Calculated properties

Task: estimate the DFT-r2SCAN result for TiMo₇ in No. 123.
Answer: lowest optical-branch frequency at the BZ center (negative for an imaginary mode) 153.2 1/cm

Task: estimate the DFT-r2SCAN result for Be₃Hg₂ZnS₆ in No. 156 (-2.4% (0001) biaxial strain).
Answer: strain component in the direction normal to (0001) 1.173 %

Q: What does DFT-PBEsol give for RbCdAlBr₆ in No. 149?
A: The calculated band-gap energy is 3.28 eV.

Task: estimate the DFT-r2SCAN result for CaPtSn2Si in I4mm (remark: without LO-TO splitting).
Answer: highest phonon wavenumber at q = 0 (without LO–TO splitting) 387 1/cm

Task: estimate the DFT-r2SCAN result for AgPt5 in C2/m.
Answer: average distance from the Ag site to its 12 nearest neighbors 2.813 angstrom

Task: estimate the DFT-PBEsol result for Mg₂TaO₃ in No. 164.
Answer: E_f -2.32 eV per atom

Task: estimate the MACE-MPA-0+D3(BJ) (machine-learned potential) result for CdSnS₃ in No. 148.
Answer: E_f -0.55 eV per atom

Q: What does r2SCAN+SOC give for In₅N₃As₂ in No. 5?
A: The E_f is -0.09 eV per atom.

Task: estimate the DFT (LDA) result for CdSbP in No. 5.
Answer: lowest optical-branch frequency at the BZ center (negative for an imaginary mode) 46.16 1/cm

Q: What does OFR2 give for Zr₆PtSb₂ in No. 189?
A: The volume per atom is 21.6 Å³ per atom.

Task: estimate the r2SCAN+rVV10 result for Pb₃Si₅ in No. 25 (remark: doubtful: it includes the strain energy of another functional's geometry).
Answer: E_f 0.33 eV per atom

Task: estimate the rev-vdW-DF2 result for Mg₂Ge₂PBi₂As in No. 5 (remark: doubtful: it includes the strain energy of another functional's geometry).
Answer: alloy formation enthalpy from the C2 parent compounds Mg₂Ge₂PAs₃ and Mg₂Ge₂PBi₃ 29.22 meV atom⁻¹

Task: estimate the DFT-r2SCAN result for TaVNi₆ in No. 65 (+1% axial strain in the [100] direction).
Answer: calculated band-gap energy 0.00 eV

Q: What does DFT-r2SCAN give for In₂Al₃As₃P₂ in No. 44 (external pressure of 6 GPa)?
A: The lowest optical-branch frequency at the BZ center (negative for an imaginary mode) is 50.08 1/cm, the relative permittivity εr (electronic contribution, averaged over directions) is 8.564 and the long-wavelength refractive index n∞ averaged over polarisation directions is 2.926.

Q: What does rVV10 give for Ge3Ga3Sb3Se2S in P31m?
A: The G_VRH is 18.36 GPa, the modulus of elasticity (Hill average) is 46.36 GPa, the frequency of the highest optical mode at Γ in the computed cell is 266.0 1/cm, the alloy formation enthalpy from the P3m1 parent compounds GeGaSbSe and GeGaSbS is -1.299 meV atom⁻¹ and the Poisson's ratio (Voigt–Reuss–Hill average) is 0.263.

Task: estimate the DFT-r2SCAN result for La₂Fe₃MoC₄ in No. 21.
Answer: density of states N(E) averaged over approximately EF ± 0.4 eV 0.774 states/eV per atom, frequency of the highest optical mode at Γ in the computed cell 617.3 1/cm and alloy formation enthalpy from the I4/mmm parent compounds LaFe₂C₂ and LaMo₂C₂ 73.59 meV atom⁻¹

Q: What does PBE0 give for Ba2CdTe2F2 in P-4m2 (on the lattice of Ba2ZnTe2F2)?
A: The calculated minimum direct band gap is 3.398 eV.

Q: What does MEAM (force field) give for Mn₂Fe₂Ni in No. 107 (+0.5% axial strain in the [001] direction) (remark: without LO-TO splitting)?
A: The highest phonon wavenumber at q = 0 (without LO–TO splitting) is 250 1/cm.

Task: estimate the DFT-PBEsol result for cubic Ca₂Ge.
Answer: calculated minimum direct band gap 0.506 eV

Q: What does DFT-PBEsol give for Sr₂ZrPbO₆ in No. 14?
A: The electron band mass is 0.48 m0.

Q: What does DFT-r2SCAN give for LiRu in No. 187?
A: The E_f is 0.19 eV per atom.

Task: estimate the DFT-HSE06 result for Ga₅Al₂SbAs₆ in No. 160.
Answer: calculated band-gap energy 0.56 eV

Q: What does PET-OMAD-S (machine-learned potential) give for Ag₃TiRh₄ in No. 123?
A: The lowest optical-branch frequency at the BZ center (negative for an imaginary mode) is 97.94 1/cm.

Task: estimate the DFT-r2SCAN result for K₂SnBrI₃ in No. 71 (remark: doubtful).
Answer: relative permittivity εr (electronic contribution, averaged over directions) 5.083 and long-wavelength refractive index n∞ averaged over polarisation directions 2.255

Task: estimate the HISS+SOC result for CdGa₄Bi₄Te in No. 160 (remark: doubtful: the gap is so narrow that the bands may be crossed or inverted).
Answer: calculated minimum direct band gap 0.126 eV

Task: estimate the DFT-r2SCAN result for MoSiGe in No. 153 (-0.75% (0001) biaxial strain) (remark: without LO-TO splitting).
Answer: highest phonon wavenumber at q = 0 (without LO–TO splitting) 355 1/cm

Task: estimate the PET-OMAD-S (machine-learned potential) result for Sr₂Al₂Si₂P₅N in No. 1.
Answer: volume per atom 20.5 Å³ per atom

Task: estimate the DFT-r2SCAN result for CaYCuSi in No. 216 (remark: without LO-TO splitting).
Answer: highest phonon wavenumber at q = 0 (without LO–TO splitting) 248 1/cm

Task: estimate the DFT-PBEsol result for InBiO₄ in No. 15.
Answer: elastic Debye temperature θD 344.9 K

Task: estimate the DD-RSH-CAM result for ZnSnF₆ in No. 149.
Answer: calculated band-gap energy 10.54 eV

Q: What does DFT-r2SCAN give for MgCd₂BeTe₄ in No. 6?
A: The static dielectric constant ε0 is 9.3.

Task: estimate the r2SCAN+D3(BJ)-ATM result for CaO2 in Pna21 (-3% biaxial strain in the (001) plane, other dimensions held).
Answer: static dielectric constant ε0 7.9